DFT results

Within SevenNet-l3i5 (machine-learned potential), neutral interstitial oxygen (O(i)) in trigonal ordered Mg0.25Zn0.75O in P3m1 (pure-element reservoirs, 32-atom supercell) is found to have an E_f of 2.02 eV.
Within PBEsol, a neutral silicon-site vacancy (VSi) (site 2 of 2) in tetragonal YSi2TaO8 in I-4m2 (pure-element reservoirs, 36-atom supercell) is found to have an E_f of 10.99 eV.
Within rev-vdW-DF2, a neutral molybdenum-site vacancy (VMo) (next to 6 Te) in hexagonal MoSeTe in P-6m2 (pure-element reservoirs, 24-atom supercell) is found to have an E_f of 2.67 eV.
A neutral tantalum-site vacancy (VTa) in orthorhombic tantalum pentoxide in Cmmm (Ta-rich case, periodic cell with 28 atoms) was studied in LDA (remark: doubtful: it includes the strain energy of another functional's geometry), where its E_f equals 14.31 eV.
A neutral In vacancy in luzonite-type In3GaAs4 in P-43m (32-atom cell, from the pure elements) was studied in MACE-MPA-0 (machine-learned potential), where its E_f equals 1.87 eV.
Within PBE, a neutral Si vacancy in FeSi-type OsSi in P213 (32-atom cell, Os-rich) is found to have an E_f of 1.86 eV.
Within PBEsol, a neutral silicon-site vacancy (VSi) (8-fold site) in triclinic Al8C3Si3 in P-1 (pure-element reservoirs, 28-atom supercell) (remark: doubtful) is found to have an E_f of 0.25 eV.
A neutral Na vacancy (3-fold site) in Na6PBi in P-6m2 (24-atom cell, from the pure elements) was studied in PBE+D3(BJ) (remark: doubtful: it includes the strain energy of another functional's geometry), where its E_f equals 1.29 eV.
Within PBE, a neutral Sc interstitial in ScInSi2O7 in C2 (33-atom cell, from the pure elements) is found to have an E_f of 1.06 eV.
A neutral gallium-on-aluminum antisite (GaAl) (4-fold site) in trigonal Ga2Al2N3As in P3m1 (pure-element reservoirs, 32-atom supercell) was studied in PET-MAD-S 1.6 (machine-learned potential), where its E_f equals 1.77 eV.
A neutral Al vacancy in fluorite-type Al2Cu in Fm-3m (48-atom cell, Cu-rich) was studied in PET-OMAD-S (machine-learned potential), where its E_f equals 1.87 eV.
Within AM05, a neutral platinum-site vacancy (VPt) (11-fold site) in trigonal Pt2Ge in P31m (Pt-rich case, periodic cell with 27 atoms) (remark: doubtful: it includes the strain energy of another functional's geometry) is found to have an E_f of 0.58 eV.
Within SevenNet-0 (machine-learned potential), a neutral potassium-site vacancy (VK) in tetragonal KLaTi2O6 in P4/mmm (pure-element reservoirs, 40-atom supercell) is found to have an E_f of 3.18 eV.
Within r²SCAN, a neutral Cu vacancy in Pd3Cu in I4/mmm (32-atom cell, Cu-rich) (remark: doubtful: it includes the strain energy of another functional's geometry) is found to have an E_f of 1.35 eV.
Within PET-OMat-S (machine-learned potential), a neutral tellurium-site vacancy (VTe) in tetragonal ordered CdSe0.5Te0.5 in P-4m2 (biaxially strained by +2% in the (001) plane, supercell of 32 atoms, pure-element chemical potentials) is found to have an E_f of 2.24 eV.
Within LDA, a neutral silicon-on-germanium antisite (SiGe) in orthorhombic ordered Ge0.5Si0.5O2 in C2221 (pure-element reservoirs, 24-atom supercell) (remark: doubtful: it includes the strain energy of another functional's geometry) is found to have an E_f of -3.83 eV.